Within a hydrogen-like model (on r2SCAN's band mass), Li on Be's site in Li4Be2As2S in P-3m1 (remark: a hydrogen-like estimate) is found to have a defect's acceptor level, above the valence-band top of 0.08 eV and a defect's deepest level, from the nearer band edge of 0.08 eV.